Simulation summary

compound, space group, case, functional, peak thermoelectric power factor per relaxation time at room temperature [×10¹⁰ W/(m K² s)], peak thermoelectric power factor per relaxation time at 600 K [×10¹⁰ W/(m K² s)], peak thermoelectric power factor per relaxation time at 900 K [×10¹⁰ W/(m K² s)]
BiSc(BO3)2, R-3, holes, HSE06 + SOC, 28, 45, 49